Simulation summary

compound & symmetry & case & theory & volume [Å³ per atom] \\
\hline
AgFeO(SeO₃) & Pbca & - & r²SCAN+U+rVV10 & 12.7 \\
Hf2TeO6 & C2/c & - & r²SCAN+rVV10 & 12.0 \\
La₃Pd₃Ge & Imm2 & - & r²SCAN & 24.8 \\
Sc₂SnTe₅ & Cm & nonmagnetic calculation & r²SCAN+rVV10 & 30.7 \\